Simulation summary

crystal & symmetry & case & theory & remark & result \\
\hline
rhombohedral CsNdS$_2$ & R-3m, rhombohedral & - & MACE-MPA-0 (machine-learned potential) & - & average volume per atom 31.8 Å³ per atom \\
stishovite (silica) & P4$_2$/mnm, tetragonal & Na atom occupying a Si lattice site, 12.5% Na doping & mBJ & - & net spin magnetic moment per cell 3 μ_B; highest spin moment of any atom 0.476 μ_B \\
Cs2Se2O5 & P1 & neutral Cs vacancy (7-fold site), 27-atom cell, from the pure elements & PBEsol & - & defect formation energy 4.59 eV \\
FrKI2 & R-3m & (11-20) surface, 13.0 Å film & PBEsol & - & ionization potential (IP) 5.19 eV \\
hexagonal KHfCl$_3$ & P6$_3$/mmc, hexagonal & - & SCAN & doubtful: it includes the strain energy of another functional's geometry & formation enthalpy -1.75 eV atom⁻¹ \\
Ti4GaAlN2 & P-6m2 & (11-20) surface, 7.4 Å film & r2SCAN & - & theoretical band gap E$_g$ 0.00 eV \\
NbCoGe & F-43m & Zr substituting for Nb, 1 in 8 & r2SCAN & - & unit cell dimension a 5.692 Å; average nearest-neighbor distance at the 4-coordinate dopant site 2.523 Å; lattice volume change on a per-atom basis 1.151 % \\
D019 Ti$_3$In & P6$_3$/mmc, hexagonal & Cd atom occupying a Ti lattice site, sublattice concentration 1/18 & PBEsol & - & substitution energy 0.50 eV \\
AgCu$_4$Al$_2$ & - & (100) surface slab, slab thickness of about 8 Å, surface indexed in the ordered cell & PBEsol & - & density of states N(E) averaged over approximately E$_F$ ± 0.2 eV 0.327 states/eV per atom \\
rhombohedral BaTl$_2$S$_2$ & R-3m, rhombohedral & - & r2SCAN+rVV10 & - & unit cell dimension a 4.388 Å; length of lattice vector c 27.80 Å \\
hexagonal LaNi$_3$Cu$_2$ & P6/mmm, hexagonal & Mn atom occupying a Cu lattice site, sublattice concentration 1/12 & HSE06 & doubtful & substitution energy -0.31 eV \\
Al$_2$GaInP$_2$Sb$_2$ & Cm, no. 8 & - & r2SCAN & - & average volume per atom 25.8 Å³ per atom \\